monoclinic HfO2 (P21/c), P on O's site, charge +2, spin 1/2, on the O site with 3 Hf at a mean 2.08 Å, about C1 symmetry, nucleus: O with 4 Hf at 2.04 to 2.27 Å, 2.55 Å from the atom with the most spin by DD-PBE0 on HSE06 geometries (remark: this charge is never the stable one) → isotropic hyperfine interaction with the oxygen-17 nucleus -12.5 MHz, anisotropic ¹⁷O hyperfine coupling constant b (A∥ = a + 2b) -3.55 MHz, oxygen-17 quadrupole coupling constant (QCC) -1.36 MHz, Voronoi atomic spin population ρ 0.024 electrons